HfPtGe (space group Pnma) was studied in HSE12s, where its computed energy gap equals 0.0 eV. KPN2 (space group Fd-3m) was studied in HSE06, where its computed energy gap equals 3.9 eV. Within HSEsol, Zr3S2Se2Te2 (space group P-3m1) ((0001) biaxial strain, ε = +2%) is found to have a computed energy gap of 0.3 eV. Within r2SCAN, Al4NP2Sb (space group Amm2) is found to have a computed energy gap of 0.0 eV.